AgCr5S8 [No. 11] by r²SCAN => modulus of rigidity 25 GPa, E-modulus 67 GPa
Hf2NiGe [P21/m] by r²SCAN => modulus of rigidity 78 GPa, E-modulus 201 GPa
Sr2GeTe2S2 [No. 11] by r2SCAN+rVV10 => modulus of rigidity 20 GPa, E-modulus 51 GPa
Cu2ZrSn [No. 194] by r²SCAN => modulus of rigidity 55 GPa, E-modulus 144 GPa
CaF2 [No. 62] by r²SCAN => modulus of rigidity 36 GPa, E-modulus 95 GPa [measured: CaF2 (Fm-3m): Young's modulus 98.6 GPa (298 K, Irtran 3); CaF2 (cubic, Fm-3m): shear modulus 42 GPa (293 K, polycrystal average from single-crystal data)]
Zr5Sb3O [No. 193] by r²SCAN => modulus of rigidity 56 GPa, E-modulus 147 GPa
LaZn4Ga3 [P4/mmm] by r2SCAN+rVV10 => modulus of rigidity 46 GPa, E-modulus 116 GPa
Ga8CrTa7F48 [P1] by r²SCAN => modulus of rigidity 8 GPa, E-modulus 19 GPa
Ta5W2 [No. 166] by r2SCAN+rVV10 => modulus of rigidity 82 GPa, E-modulus 220 GPa
Sc4SiS2 [No. 166] by r2SCAN+rVV10 => modulus of rigidity 27 GPa, E-modulus 74 GPa
Ni3RhGe4 [No. 6] by r²SCAN => modulus of rigidity 71 GPa, E-modulus 186 GPa
LuNbGe [P4/nmm] by r2SCAN+rVV10 => modulus of rigidity 55 GPa, E-modulus 143 GPa